Calculated properties

Q: What does RPBE give for a (001)-oriented slab of FeB (iron boride) (about 7 Å thick, with P for the outermost B)?
A: The net spin moment is 0.55 μ_B/atom.

Q: What does PBE give for a two-dimensional structure of CrNbSe4 (chromium niobium selenide) (space group #10) (2 layers)?
A: The net spin moment is 0.44 μ_B/atom.

Q: What does PBE give for CaCu5-type YNi5?
A: The net spin moment is 0.27 μ_B/atom.

Task: estimate the PBE result for a (110)-oriented surface of Heusler Ni2MnSn (8.6 Å film).
Answer: net spin moment 1.11 μ_B/atom